Computed values

monoclinic silver vanadium oxide (AgV$_{2}$O$_{6}$) (C2/c)
functional: r2SCAN shifted to the HSE06 gap
theoretical absorption onset relative to the band gap: 0.08 eV
direct optical absorption onset E$_{onset}$ at 10 μm⁻¹: 1.90 eV
direct contribution to the absorption coefficient at 589 nm: 17 per μm
ideal solar cell efficiency η (thickness L = 0.5 μm, direct absorption): 23.2 %

C11H9F3N4O2 (P-1)
functional: r2SCAN+rVV10
density of states effective mass for electrons: 9.6 m₀
conduction-band effective DOS at 300 K: 7.4e+20 per cm³
spacing of the two lowest CBs: 0.05 eV
hole mass: 16 m₀
density-of-states mass m$_{d}$* for holes: 8.4 m₀
N$_{v}$ at 300 K: 6.1e+20 per cm³

orthorhombic Ba$_{3}$OSb$_{2}$ (Pbam)
functional: r2SCAN+rVV10
average atomic basin volume of barium from Bader analysis: 29.0 Å3
average atomic basin volume of antimony from Bader analysis: 47.2 Å3
average atomic basin volume of oxygen from Bader analysis: 19.4 Å3

Tl3Sr2CeSe6 (C2/m)
functional: r2SCAN+rVV10
E$_{form}$: -1.39 eV atom⁻¹

monoclinic La$_{4}$Cu$_{2}$Au$_{5}$ intermetallic (P2/m)
functional: r2SCAN meta-GGA
main component V$_{zz}$ of the EFG tensor at Cu: 5.70 ×10²¹ V/m²
Cu quadrupolar asymmetry parameter η$_{Q}$: 0.37
absolute value of the nuclear quadrupole coupling constant of copper: 30.3 MHz
highest nuclear quadrupole resonance frequency of copper: 15.5 MHz

hexagonal EuFI$_{2}$ (P6$_{3}$/mmc)
functional: r2SCAN+rVV10
net magnetic moment μ: 1.52 μB per atom

Rb4VTe4 (P42/nmc)
functional: r2SCAN+rVV10
in-plane (ab) electron effective mass: 4.6 m₀
m$_{e}$* along c: 6.9 m₀

monoclinic GePdS$_{2}$Te (C2/m)
functional: r2SCAN+rVV10
stiffness matrix element C$_{46}$: 1.1 GPa